{"formula": "amorphous SiO₂ with a methylated surface, used as a model of SiOCH, having 2.8 Si-CH₃ and 1.4 OH per square nanometer", "case": "reaction O-H* + Ru(EtCp)2 → O-Ru(EtCp)* + EtCpH (Ru(EtCp)2 = bis(ethylcyclopentadienyl)ruthenium) at a full inhibitor layer of pivalic acid (bound by tBuCOOH + OH* → C5H9O2* + H2O; 0.7 per nm²), lateral cell area: 1.45 nm²", "xc": "ωB97M-V//r²SCAN+rVV10", "remark": "not checked against measurements; one patch of a glass that a learned potential made; the slab may have a lower form", "transition-state energy (relative to the separated reactants) [eV]": 2.01, "activation barrier (from the adsorbed state) [eV]": 2.87, "shift of the transition-state energy by the inhibitor (inhibited less uninhibited surface, each at its best site) [eV]": 0.57, "reaction energy (from the separated reactants to the adsorbed products) [eV]": 1.14, "reaction energy (from the separated reactants to the separated products) [eV]": 2.39}
{"formula": "a-Si₃N₄ slab terminated by NH₂ (4.3 nm⁻²) and NH (4.3 nm⁻²)", "case": "reaction [C5H7O2]* + Ru(tmm)(CO)3 → [C5H7O2]Ru(tmm)(CO)2* + CO (Ru(tmm)(CO)3 = tricarbonyl(trimethylenemethane)ruthenium) at a full inhibitor layer of acetylacetone (enol) (bound by Hacac + NH2* → C5H7O2* + NH3; 3.4 per nm²), less one molecule per cell,, lateral cell area: 1.16 nm²", "xc": "rev-vdW-DF2//r²SCAN+rVV10", "remark": "not checked against measurements; an unconfirmed saddle; its edge-sharing tetrahedra may be unusually reactive; one patch of a glass that a learned potential made; the slab has a lower form", "transition-state energy (relative to the separated reactants) [eV]": 1.25, "activation barrier (from the adsorbed state) [eV]": 1.84}
{"formula": "bare Ru(0001)", "case": "reaction [C5H9O2]* + Hf(NMe2)4 → NMe2* + [C5H9O2]Hf(NMe2)3* (Hf(NMe2)4 = tetrakis(dimethylamido)hafnium) at a full inhibitor layer of pivalic acid (bound by tBuCOOH → C5H9O2* + ½ H2; 3.8 per nm²), less one molecule per cell,, 1.57 nm² cell", "xc": "optB88-vdW//r²SCAN+rVV10", "remark": "not checked against measurements", "transition-state energy (relative to the separated reactants) [eV]": 0.97, "activation barrier (from the adsorbed state) [eV]": 2.24}
{"formula": "bare W(110)", "case": "reaction [S]* + Mo(C6H6)2 → [S]Mo(C6H6)* + C6H6 at a full inhibitor layer of butanethiol (bound by BuSH → C4H9* + S* + ½ H2; 2.7 per nm²), 1.48 nm² cell", "xc": "rev-vdW-DF2//r²SCAN+rVV10", "remark": "not checked against measurements; a structure isn't fully relaxed; an unconfirmed saddle", "transition-state energy (relative to the separated reactants) [eV]": 1.79}